Calculated properties

Within HSE06 on r²SCAN geometries, an O atom (bonded to 3 In and 1 Zn; 3.55 Å from the defect) at an O vacancy with one H 2.2 Å away (charge -1; as H on metal; the missing O was bonded to 1 Ga and 2 Zn; the metals nearest to the vacant site are In at 1.6 Å, In at 1.8 Å, Ga at 2.5 Å, Zn at 2.6 Å and Zn at 3.2 Å) in amorphous In-Ga-Zn-O (In:Ga:Zn = 2:1:3) (remark: such values missed their lab check; a learned potential made the glass; the structure isn't a minimum in HSE06; metals trap two of the electrons, and in HSE06 such forms are almost never as stable as charge +1; includes a lasting rearrangement of the glass) is found to have a quadrupole coupling C_Q of ¹⁷O of 2.01 MHz.

The reaction Y* + In(CH3)3(g) → [1 In in Y's place]* + Y(CH3)3(g) at a top Y atom (originally bonded to 5 O) on adsorbate-free Y<sub>2</sub>O<sub>3</sub>(111) (bixbyite) (1.94 nm² cell) was studied in rev-vdW-DF2//r²SCAN+rVV10 (remark: not checked against measurements), where its reaction energy of the conversion equals 5.16 eV.

the gas-phase ion-pair formation e⁻ + NbF4(OtBu) → NbF4⁻ + OtBu⁺ (rearranged) + e⁻ was studied in ωB97M-V//ωB97X-D3(BJ) (remark: not checked against measurements; far from the other functionals), where its thermochemical threshold energy at 0 K equals 8.20 eV.

Within HSE06, the Mg–F complex (Mg<sub>Si</sub>–F<sub>O</sub>) in α-quartz silica (P3<sub>2</sub>21, #154) (in its lowest form at each charge) (remark: not checked against measurements) is found to have a lowest principal value of the elastic dipole (positive if it expands the crystal) (charge -1, Fermi level at the valence band top) of 1.1 eV, a middle principal value of the elastic dipole (positive if it expands the crystal) (charge -1, Fermi level at the valence band top) of 2.3 eV and a highest principal value of the elastic dipole (positive if it expands the crystal) (charge -1, Fermi level at the valence band top) of 7.9 eV.